{"compound": "niobium trialuminide (NbAl3)", "space_group": "I4/mmm", "system": "(103) facet, outer planes as cut: Al/Al/Al/Nb at depths of 0.0/0.6/1.2/1.7 Å, axes: 3.8 × 3.8 × 8.6 Å", "method": "RPBE//rev-vdW-DF2", "remark": "not checked against measurements", "workfunction [eV]": 3.74}
{"compound": "gaseous MoCpBr⁺", "system": "quartet, cation of: bromo(cyclopentadienyl)molybdenum", "method": "r2SCAN-D4//ωB97X-D3(BJ)", "remark": "the doublet is spin-contaminated, so the true gap may differ much", "doublet–quartet electronic energy gap (E_D − E_Q) [eV]": 0.55}
{"compound": "CF(ads) on clean Ru(0001)", "system": "molecular adsorption, coverage 0.99 nm⁻²", "method": "RPBE", "shortest interfacial C-Ru bond, adsorbate C to substrate Ru [angstrom]": 2.03}
{"compound": "antipolar orthorhombic (Pbca) ZrO2 doped with 6.25 cat.% Ti", "system": "σ = 0, single SQS configuration, Zr30Ti2O64", "method": "r2SCAN+rVV10", "remark": "not checked against measurements", "minimum pseudocubic lattice parameter [angstrom]": 5.011, "middle pseudocubic lattice parameter [angstrom]": 5.067, "longest pseudocubic lattice parameter [angstrom]": 5.242}
{"compound": "bare Ir(111)", "system": "surface Ir atom (bonded to 9 Ir, and to F of the adsorbate; level with the adsorbate-free surface's top heavy atom; one of 3 alike) beside the adsorbed product of the step MoF6 → MoF5* + F*, coverage 0.98 per nm²", "method": "r2SCAN on r2SCAN+rVV10 geometries", "remark": "the product may have lower forms", "ground-state Bader charge of Ir [e]": 0.20, "Bader charge of Ir with the core hole (hole charge included) [e]": 0.03, "range of initial-state Ir 4f7/2 core-level shifts among like atoms (max − min) [eV]": 0.29}
{"compound": "NbOI2-type phase of monolayer NbOI2", "system": "at -2% strain along the metal-oxygen chain axis with the other axis held, relaxed from a polar start", "method": "r2SCAN+rVV10", "remark": "not checked against measurements; it has no polar well", "E_VBM(Γ) − E_vac (top side) [eV]": -5.451, "E_C(Γ) − E_vac,top [eV]": -4.525}
{"compound": "wurtzite-type AlN with beryllium substituted on 25% and germanium on 25% of the cation sites", "system": "σ = 0, single SQS configuration, Al24Be12Ge12N48", "method": "DFT-PBEsol", "remark": "the same calculation in r2SCAN+rVV10 missed its lab check", "high-frequency relative permittivity ε_∞ perpendicular to c": 5.04, "ε_∞,∥": 5.25}
{"compound": "single Co adatom on bare α-quartz SiO2(0001), closed by siloxane bridges", "method": "r2SCAN+rVV10", "nearest-neighbor O distance at the saddle point of the minimum-barrier hop [angstrom]": 2.53, "elevation above the unadsorbed surface's outermost atom at the activated state of the easiest hop [angstrom]": 2.21, "Bader charge in the transition state (TS) of the easiest hop [e]": 0.06, "size of the adatom's Hirshfeld spin moment at the activated state of the easiest hop [Bohr magnetons]": 2.89}
{"compound": "the gas-phase dissociation Mo(MeCp)(NO)⁺ → Mo(MeCp)⁺ + NO", "method": "ωB97M-V//ωB97X-D3(BJ)", "remark": "not checked against measurements; spin-contaminated", "dissociation energy D_0 [eV]": 2.50}
{"compound": "adsorbed NO on the (111) surface of nickel", "system": "supercell area of 0.85 nm²", "method": "rev-vdW-DF2", "remark": "not checked against measurements", "mean adsorption energy (per adsorbate, negative for favorable adsorption) at a surface density of 1.2 nm⁻² [eV]": -2.66, "mean adsorption energy (per adsorbate, negative for favorable adsorption) at a surface density of 4.7 nm⁻² [eV]": -2.65, "mean adsorption energy (per adsorbate, negative for favorable adsorption) at a surface density of 7.1 nm⁻² [eV]": -2.62, "mean adsorption energy (per adsorbate, negative for favorable adsorption) at a surface density of 9.4 nm⁻² [eV]": -2.59, "mean adsorption energy (per adsorbate, negative for favorable adsorption) at a surface density of 11.8 nm⁻² [eV]": -2.38, "mean adsorption energy (per adsorbate, negative for favorable adsorption) at a surface density of 13.0 nm⁻² [eV]": -2.25}
{"compound": "wurtzite Al0.67Sc0.33N with O on 12.5% of the anion sites and compensating vacancies on 4.17% of the cation sites", "system": "stress-free, one quasi-random Al30Sc16N42O6 cell", "method": "DFT-PBEsol", "remark": "the same calculation in HSE06 missed its lab check", "calculated VBM–CBM gap (counting any defect levels) [eV]": 3.11}
{"compound": "electron-impact fragmentation of TeOCl2 gas into the cation TeCl2⁺ and the atomic anion O⁻", "method": "B2GP-PLYP-D3(BJ)//ωB97X-D3(BJ)", "remark": "not checked against measurements", "thermodynamic threshold energy at 0 K [eV]": 11.09}
{"compound": "anatase TiO2 with 1 Zn for Ti and 1 O vacancy in 12 formula units", "system": "lowest arrangement found, stress-free, space group Cm, the ideal anatase cell's axes a ≤ b", "method": "r2SCAN+rVV10", "remark": "not checked against measurements", "lattice parameter a [angstrom]": 3.726, "cell length b [angstrom]": 3.805, "unit cell parameter c [angstrom]": 9.807, "V per formula unit [Å^3]": 34.76, "largest deviation of α, β or γ from 90° [deg]": 0.6}
{"compound": "reaction AlH2F(g) + e⁻ → AlHF⁺(g) + H(g) + 2e⁻", "method": "r2SCAN-D4//ωB97X-D3(BJ)", "remark": "not checked against measurements", "thermodynamic threshold energy at 0 K [eV]": 11.31}
{"compound": "gaseous SnCl3(NC4H8)", "system": "name: trichloro(pyrrolidino)tin", "method": "r2SCAN-D4//ωB97X-D3(BJ)", "remark": "not checked against measurements", "IE_v [eV]": 8.65, "vertical first electron affinity [eV]": 0.63, "electron affinity (adiabatic) [eV]": 2.13, "negative-ion vertical detachment energy [eV]": 3.29}
{"compound": "gas-phase dissociation As(NMe2)2 → As(NMe2) + NMe2", "method": "B2GP-PLYP-D3(BJ)//ωB97X-D3(BJ)", "remark": "not checked against measurements; a ground state's spin is unsure", "bond dissociation energy (BDE) at 0 K [eV]": 2.34}
{"compound": "rutile cell of 16 TiO2 formula units with 2 Ti replaced with Al and 1 O atom removed", "system": "coherent epitaxial (101) film on IrO2, most stable of the arrangements tested, P1 structure, in the ideal rutile frame", "method": "DFT-PBEsol", "remark": "not checked against measurements; the rutile cell can't hold a distortion that may lower it; functionals give different space groups; for one orientation of the dopants; undoped rutile TiO2 comes out much too soft; includes local shifts around the defects", "average polar displacement of Ti along a [angstrom]": 0.036, "average polar displacement of Ti along b [angstrom]": 0.033, "mean polar off-centring of titanium along the c axis [angstrom]": 0.022}
{"compound": "uncovered (111) face of rhodium", "system": "surface Rh atom (bonded to H and 9 Rh, and to C of the adsorbate; level with the adsorbate-free surface's top heavy atom) beside reacted SiMe3Cl (split into C2H6Si (on Rh), CH3 (on Rh) and Cl (on Rh)), areal coverage of 1.01 per square nanometer", "method": "r2SCAN+rVV10", "remark": "other products may be lower", "r(Rh-H) [angstrom]": 1.83, "shortest Rh–Rh bond length [angstrom]": 2.62, "largest bond length d(Rh–Rh) [angstrom]": 2.75, "distance from surface Rh to the bonded C atom of the adsorbate [angstrom]": 2.31}
{"compound": "Si–Ge bond cleavage in SiH2(GeH3)-GeH3 (SiGe cluster model) by HO2⁻ in aqueous solution with the anion's O–O bond left intact", "system": "with 3 extra explicit water molecules and 1 M etchant, via an associative route", "method": "r2SCAN-D4/SMD//B3LYP-D4", "remark": "this method missed its lab check; the change with temperature is unreliable; ωB97M-V's barriers for Ge and SiGe are far above those from measured etch rates", "lg(k/s⁻¹) per bond from Eyring theory at 80 °C and c(etchant) = 1 mol/L": 5.1}
{"compound": "OH⁻ + AlF(OH) fragmentation channel in DEA to gaseous AlF(OH)2", "method": "B2GP-PLYP-D3(BJ)//ωB97X-D3(BJ)", "remark": "not checked against measurements", "thermodynamic threshold energy at 0 K [eV]": 3.72}
{"compound": "reaction of IrH(CO)4 with HCl to form IrCl(CO)4 and H2 in the gas phase", "method": "CCSD(T)//ωB97X-D3(BJ)", "remark": "the same calculation in ωB97M-V missed its lab check on transition metals' reaction enthalpies", "ΔH_rxn at 298 K [kJ mol⁻¹]": 17.6}
{"compound": "cubic yttrium oxide", "system": "missing Y atom (V_Y), charge -2, spin 1/2, on the Y site with 6 O at a mean 2.28 Å, about C1 symmetry, nucleus: Y with 6 O at 2.20 to 2.37 Å, 2.29 Å from the atom with the most spin", "method": "PBEsol on HSE06 geometries", "remark": "this charge is never the stable one; the isotropic part lacks core polarization", "⁸⁹Y Fermi contact coupling a_iso [MHz]": 6.29, "Y-89 axial HFCC b (A∥ = a_iso + 2b) [MHz]": -0.17}
{"compound": "amorphous In-Zn-O with In:Zn = 1:5", "system": "O atom (bonded to 4 Zn; 3.08 Å from the defect) at an O vacancy (charge +2; the missing O was bonded to 4 Zn; nearest metals Zn at 1.7 Å, Zn at 2.1 Å, Zn at 2.9 Å, Zn at 2.9 Å and Zn at 3.0 Å)", "method": "LAK on r2SCAN geometries", "remark": "such values missed their lab check; a learned potential made the glass", "¹⁷O quadrupolar coupling constant C_Q [MHz]": 2.83}
{"compound": "the gas-phase dissociation MoCl(NCMe)2⁺ → MoCl(NCMe) + MeCN⁺", "system": "NCMe: acetonitrile", "method": "ωB97M-V//ωB97X-D3(BJ)", "remark": "not checked against measurements; a ground state's spin is unsure", "dissociation energy D_0 [eV]": 7.19}